- HF-modified Ge(100) (6.3 HF nm⁻² added to the bare p(2×2) buckled-dimer surface), recoil ejection of HF from the surface, HF with no covalent bonds to the surface and its F outermost, kicked as a whole along the outward normal with 1.415 eV, 1.28 nm² cell, 0 K, single trajectory: r2SCAN molecular dynamics (remark: may be off, as the trajectory didn't conserve energy well) force pulling the HF back (at 136.3 fs) 0.11 eV/Å, force pulling the HF back (at 163.3 fs) 0.09 eV/Å, force pulling the HF back (at 191.8 fs) 0.05 eV/Å
- OCFO(a) → CFO(a) + O(a) on the Ir(100) facet: r2SCAN+rVV10//rev-vdW-DF2 (remark: the same calculation in rev-vdW-DF2 missed its lab check) activation barrier from the adsorbed reactant 0.71 eV
- H$_{2}$O$_{2}$ adsorbed on bare hexagonal La$_{2}$O$_{3}$(0001), molecular adsorption, coverage 0.83 nm⁻²: ωB97M-V//r2SCAN+rVV10 (remark: at best metastable, as a reacted form is lower in r2SCAN+rVV10) adsorption energy (negative if bound) -0.88 eV
- α-cristobalite SiO2(101) with 4.9 single silanols per nm², reaction Ga-O-H* + SiH3(NiPr2) → Ga-O-SiH3* + HNiPr2 (next cycle's ligand exchange; following O-H* + GaMe3 → O-GaMe2* + CH4 and then O-GaMe2* + H2O → O-GaMe(OH)* + CH4 and then O-GaMe(OH)* + H2O → O-Ga(OH)2* + CH4; the grafted Ga is bonded to one O and one OH of the surface), 1.63 nm² cell: r2SCAN+rVV10 (remark: not checked against measurements; the reference surface relaxed to a lower form; the starting fragment isn't quite the equation's) adsorption energy before reaction (negative if bound) -0.98 eV, reaction energy (from the separated reactants to the separated products) -0.62 eV, reaction energy (from the separated reactants to the adsorbed products, before desorption) -1.00 eV, desorption energy of the gaseous product 0.38 eV
- α-Al$_{2}$O$_{3}$(0001) (hydroxylated, bridging OH: 15.3 nm⁻²), band of the symmetric Al-O stretch of OH bonded to two Al and Ru (mixed with the Al-O stretch of O bonded to two Al and Ru; one mode per cell) at the reacting site after the step O-H* + RuCp2 → O-Ru(C5H5)* + CpH, 1.4 nm² per periodic cell: PBEsol (remark: not checked against measurements; the product may have lower forms; less sure, as it couples to atoms that were held) infrared intensity (per cell, field normal to the surface) 59 km/mol
- fluorinated monoclinic HfO2(-111), with 18.3 F per nm², recoil ejection of O from the surface, kick along the outward normal to the O atom, which has 4 O-Hf bonds to the surface and lies 2.94 Å below the highest atom, 1.31 nm² cell at 0 K: HSE06 on r2SCAN geometries (remark: not checked against measurements) frozen-atom removal energy (to take neutral O far away with every atom frozen) 9.24 eV
- MgO (Fm-3m), Sc on Mg's site next to a vacancy of Mg, charge +2, spin 3/2, about C2v symmetry, nucleus: O with 5 Mg at 2.09 to 2.20 Å, 2.97 Å from the atom with the most spin, mean of 2 alike: HSE06 principal ¹⁷O hyperfine value (smallest in size) 10.8 MHz, principal ¹⁷O hyperfine value (middle in size) 13.1 MHz, principal ¹⁷O hyperfine value (largest in size) -67.3 MHz, core-polarization part of the isotropic ¹⁷O hyperfine coupling 23.7 MHz
- Ti vacancy in a stack of amorphous HfO2 and amorphous SiO2 between TiN(001) electrodes with 1.7 more O per nm², 4.2 Å inside the electrode from interface 1 (with the amorphous HfO2), at a site bonded to 6 N, 8.6×10¹³ per cm²: r2SCAN (remark: one site in one model; not checked against measurements) formation energy at the electrode's Fermi level (against hcp Ti) 3.00 eV
- (001)-oriented polar orthorhombic HfO$_{2}$ (space group Pca2_1) between short-circuited (110)-oriented molybdenum electrodes, 8 cation planes thick, bcc Mo strained to fit the film, abrupt single-domain model, polarization counted from cubic fluorite, with 1/2 O added for each outermost cation at its top interface, polarized toward the top interface: PBEsol on r2SCAN+rVV10 geometries (remark: the same calculation in HSE06 missed its lab check) electron barrier (interface that the polarization points away from) 1.57 eV, electron barrier (interface that the polarization points toward) 1.43 eV, hole barrier (interface that the polarization points away from) 2.80 eV, hole barrier (interface that the polarization points toward) 2.93 eV
- gallium zinc oxide (amorphous, 1 Ga per 5 Zn), Ga atom (bonded to 4 O; 3.45 Å from the defect) at an O vacancy (charge 0; the missing O was bonded to 2 Ga and 1 Zn; nearest metals Ga at 1.3 Å, Ga at 1.5 Å, Zn at 2.6 Å, Zn at 3.1 Å and Zn at 3.1 Å): r2SCAN (remark: such values missed their lab check; a learned potential made the glass; the sign means little, as η is near 1) quadrupole coupling C_Q of ⁷¹Ga -14.0 MHz, field-gradient asymmetry η 0.95
- β-Ga2O3 (C2/m), Zr on Ga's site next to a vacancy of O, on the Ga site with 6 O neighbours at a mean 2.00 Å and the O site with 3 Ga neighbours at a mean 1.87 Å, net spin 0 μB at charge +1 and 1 μB at charge 0: r2SCAN (remark: the pair isn't bound at some charges; one charge would lose its carrier to a band) mass-weighted displacement ΔQ between the charge states (+1/0) 4.16 amu^½ Å, largest displacement of an atom between the charge states (+1/0) 0.33 Å
- Mo (molybdenum) (Im$\bar{3}$m), ordered alloy with Al on 1 of 16 Mo sites, uncharged Mo$_{15}$Al ordered cell, symmetry Pm-3m, pulled along [100] under uniaxial stress: r2SCAN transverse strain (perpendicular to the load and to [010], at 13.6% tensile strain) -3.8 %, transverse strain (perpendicular to the load and to [010], at 15% tensile strain) -4.4 %, transverse strain (perpendicular to the load and to [010], at 17.5% tensile strain) -5.4 %
- reaction of aqueous OH⁻ and N(CH$_{3}$)$_{4}$⁺ with Si(SiH$_{3}$)$_{2}$(OH)-H that breaks its Si-H bond (a cluster representing silicon), extra explicit H2O: 3, etchant: 1 mol/L, preassociated, mechanism: associative: r2SCAN-D4/SMD//B3LYP-D4 (remark: this method missed its lab check) Gibbs energy of the reactant complex relative to the separated reactants (25 °C) -24.2 kJ/mol, Gibbs energy of the first transition state relative to the separated reactants (Si-O forms and H transfer, 25 °C) 26.6 kJ/mol, Gibbs energy of the first intermediate relative to the separated reactants (adduct, 25 °C) 10.4 kJ/mol, Gibbs energy of the second intermediate relative to the separated reactants (with the bond broken and a new group on the center, 25 °C) 7.7 kJ/mol, Gibbs energy of the product complex relative to the separated reactants (25 °C) -100.2 kJ/mol
- 4H-carborundum, Fe$_{C}$, 4H, k-site C, charge state +1, 1 unpaired spin, Fe displaced off the site, resembling an interstitial next to a vacancy, free-carrier scattering excluded, 1e20 cm^-3: PBEsol (partly with r2SCAN force constants) + T-matrix and Boltzmann transport (remark: the same calculation in r2SCAN missed its lab check on dopants that give free carriers; the defect's scattering is probably a little low; leaves out scattering by the defect's spin or reorientation; from a small supercell, whose images affect the defect strongly) mean phonon-defect scattering rate from the force-constant change alone (2 THz) 1.2 ns⁻¹, mean phonon-defect scattering rate from the force-constant change alone (3 THz) 11 ns⁻¹, mean phonon-defect scattering rate from the force-constant change alone (4 THz) 160 ns⁻¹, mean phonon-defect scattering rate from the force-constant change alone (6 THz) 150 ns⁻¹, mean phonon-defect scattering rate from the force-constant change alone (8 THz) 140 ns⁻¹, mean phonon-defect scattering rate from the force-constant change alone (12 THz) 150 ns⁻¹
- β-Si3N4(0001) with 6.0 OH and 6.0 NH per nm², surface N atom (bonded to 2 H and 2 Si; donating an H bond to F, donating 2 H bonds to O; 1.3 Å below the adsorbate-free surface's top heavy atom) beside intact adsorbed MoF6, coverage 0.67 per nm²: PBEsol ΔSCF on r2SCAN+rVV10 geometries (remark: its lab check passed, but had no case like this; the surface is metastable, as it has a lower form; a bond of the surface opens) core-level N 1s binding energy (from the vacuum level of the adsorbate-free surface, calibrated to one measured line) 405.60 eV, core-level N 1s binding-energy shift (relative to the substrate's own line) 2.68 eV
- HfZrO$_{4}$ (hafnium zirconate) (Pc), F$_{O}$-La$_{Hf}$ pair, polar o-phase, (001) planes stacked Hf/Zr/Hf/Zr, q = 0, O site with 2 × d(Hf–O) of 2.04–2.13 Å and 1 × d(Zr–O) of 2.17 Å: r2SCAN (remark: such values missed their lab check, which had only other elements) initial-state Zr 3d binding-energy shift from the perfect crystal (one atom 2.8 Å from the defect's centre) 0.07 eV, initial-state Zr 3d binding-energy shift from the perfect crystal (one atom 3.3 Å from the defect's centre) -0.19 eV
- the aqueous cleavage of the Si-Si bond of Si(SiH3)2F-SiH3 (a cluster model of silicon) by HF with H3O⁺, 3 further explicit waters, etchant at 1 mol/L, its parts already together, associative path: LC-ωPBE-D3(BJ)/SMD//B3LYP-D4 (remark: this method missed its lab check; the change with temperature is unreliable) log10 of the Eyring rate per bond in s⁻¹ (80 °C, 1 mol/L of preassociated etchant) -10.6
- amorphous In-Ga oxide (In:Ga = 2:1), O atom (bonded to 3 In and 1 Ga; 3.82 Å from the defect) at interstitial H (charge +1; as a hydroxyl; nearest metals In at 2.5 Å, In at 2.7 Å, In at 2.7 Å, In at 2.8 Å and In at 2.9 Å): LAK on r2SCAN geometries (remark: such values missed their lab check; a learned potential made the glass) quadrupole coupling C_Q of ¹⁷O -3.36 MHz
- Zr diffusion along the coincident-site Ru(0001)/TiN(111) heterointerface (Ti-terminated TiN), 16:13 coincidence cell, rotation angle 13.9°, TiN strained by 0.3% and 0.3%: RPBE (remark: the same calculation in r2SCAN missed its lab check; an idealized interface) energy of the substitutional Zr above the most stable state of Zr there 0.00 eV, energy of the pair of substitutional Zr and a vacancy on Ru sites above the most stable state of Zr there 1.20 eV
- Ho-substituted polar orthorhombic ZrO$_{2}$ with Ho on 12.5% of cation sites and 3.12% of the O sites vacant to compensate it, 0 GPa, Zr$_{28}$Ho$_{4}$O$_{62}$ quasirandom supercell, single configuration, single domain, 1-axis on the long axis, 3-axis on the polarization vector as defined from cubic fluorite: PBEsol (remark: not checked against measurements; a more distorted form of the stress-free polar phase is lower) piezoelectric constant d33 -2.0 pm/V, piezoelectric constant d31 0.9 pm/V, piezoelectric constant d32 -3.0 pm/V, piezoelectric constant d15 0.2 pm/V, piezoelectric constant d24 12.1 pm/V, piezoelectric constant d33,f of a clamped film (along c) -2.78 pm/V
- indium zinc oxide (amorphous, 1 In per 2 Zn), O atom (bonded to 2 In and 1 Zn; 3.83 Å from the defect) at interstitial H (charge -1; as a hydroxyl; nearest metals Zn at 2.5 Å, In at 2.8 Å, Zn at 2.9 Å, Zn at 3.1 Å and In at 3.1 Å): r2SCAN (remark: not checked against measurements; a learned potential made the glass; it may ionize in a larger cell; metals trap two of the electrons, and in HSE06 such forms are almost never as stable as charge +1; without the cell's charged background, about 0.2 eV higher per unit of positive charge; with the core hole its sign may differ) initial-state O 1s binding-energy shift (relative to its element's mean in the defect-free film) -0.41 eV, initial-state O 1s binding-energy shift (relative to the same atom without the defect) 0.06 eV
- hexagonal gallium(III) nitride, O$_{N}$-V$_{N}$ pair, spin magnetic moments of 1 and 0 μB in charge states +1 and 0, respectively: r2SCAN (remark: such values missed their lab check) emission width at 0 K (hole capture at charge 0) 0.39 eV
- wurtzite aluminium nitride, Ga$_{Al}$-V$_{Al}$ pair, charge -2, spin 1/2, about Cs symmetry, nucleus: N with 2 Al at 1.86 Å and 1 Ga at 1.92 Å, with the most spin: r2SCAN on HSE06 geometries (remark: in a test radical the isotropic part was over 25% off the all-electron value) isotropic ¹⁴N hyperfine coupling a 53.8 MHz, axial ¹⁴N hyperfine coupling b (A∥ = a + 2b) 35.4 MHz
- Re (P63/mmc), Cr on Re's site at the I2 stacking fault on (0001): r2SCAN (remark: not checked against measurements) segregation energy (on the site nearest the fault plane, negative if bound) -0.144 eV
- zincblende cadmium(II) sulfide (F$\bar{4}$3m), Ba$_{Cd}$: r2SCAN with HSE06 band edges (remark: a charge may not be stable) highest stable charge 1 e, lowest stable charge 0.00 e
- HfN (hafnium mononitride) (Fm$\bar{3}$m), shear plane (111), shear direction [11$\bar{2}$], remaining stresses zero: RPBE (remark: past the first instability in r2SCAN) true shear stress (at 28% shear strain) 34.0 GPa, true shear stress (at 31.5% shear strain) 35.0 GPa, true shear stress (at 35% shear strain) 36.0 GPa, true shear stress (at 38.5% shear strain) 36.3 GPa, true shear stress (at 42% shear strain) 36.3 GPa, true shear stress (at 45.5% shear strain) 35.6 GPa
- indium zinc oxide (amorphous, 1 In per 3 Zn), Zn atom (bonded to 4 O; to 5 O without the defect; 2.10 Å from the defect) at an O vacancy (charge 0; the missing O was bonded to 1 In and 3 Zn; nearest metals In at 1.7 Å, Zn at 1.8 Å, Zn at 2.1 Å, Zn at 2.5 Å and In at 3.3 Å): HSE06 on r2SCAN geometries (remark: such values missed their lab check; a learned potential made the glass; it may ionize in a larger cell) quadrupole coupling C_Q of ⁶⁷Zn -20.7 MHz
- rutile GeO2 (P42/mnm), Al on Ge's site next to Al on Ge's site, charge -1, spin 1/2, about Cs symmetry, nucleus: O with 3 Ge at 1.89 to 1.90 Å, 2.66 Å from the atom with the most spin, mean of 2 alike: PBEsol on HSE06 geometries isotropic ¹⁷O hyperfine coupling a -0.99 MHz, axial ¹⁷O hyperfine coupling b (A∥ = a + 2b) -4.70 MHz, quadrupole coupling eQVzz/h of ¹⁷O 7.23 MHz, net spin on the atom (in its Voronoi cell) 0.027 electrons
- zinc-blende GaP (F-43m), vacancy of Ga next to interstitial H, charge -2, C3v symmetry, local vibrational mode: the 2nd highest of 3, a bend or wag of H across its bond to P, 2-fold degenerate: PBEsol at r2SCAN's lattice harmonic wavenumber (64-site cell, one k-point) 600 cm-1
- zincblende gallium(III) arsenide, Pd$_{Ga}$, charge -1, spin 1, about C3v symmetry, nucleus: As with 4 Ga at 2.45 to 2.47 Å, 6.18 Å from the atom with the most spin, mean of 6 alike: HSE06 (remark: the ground state is unsure; sensitive to the k-mesh; rough, as it's sensitive to the k-mesh) quadrupole coupling eQVzz/h of ⁷⁵As -7.30 MHz, field-gradient asymmetry η 0.48
- Sn_Si near the Si$_{4}$O$_{5}$N$_{2}$/Si(001) interface, 1.2 Å from interface 2 in a-Si$_{4}$O$_{5}$N$_{2}$, coordinated by 1 N and 3 O: HSE06 (remark: one site in one model; a metastable level; includes a wider rearrangement of the stack; this method missed its lab check; includes rebonding) vertical level above valence band of Si (charge -2 to -1) 0.98 eV, mass-weighted displacement ΔQ between the charge states (-1/-2) 13.9 amu^½ Å
- In-Ga-Zn oxide (amorphous, 1:4:1 metal atomic ratio), O atom (neighbours Ga at 1.83 Å (which has 4 O), Ga at 1.85 Å (4 O), In at 2.24 Å (5 O); 2.34 Å from the defect) at an O vacancy (charge +2; the missing O was bonded to 2 Ga and 1 Zn; nearest metals Ga at 2.1 Å, Ga at 2.4 Å, Ga at 2.8 Å, Ga at 3.0 Å and Zn at 3.2 Å): r2SCAN (remark: not checked against measurements; a learned potential made the glass; without the cell's charged background, about 0.2 eV higher per unit of positive charge; with the core hole its sign may differ) initial-state O 1s binding-energy shift (relative to its element's mean in the defect-free film) 0.49 eV, initial-state O 1s binding-energy shift (relative to the same atom without the defect) 0.91 eV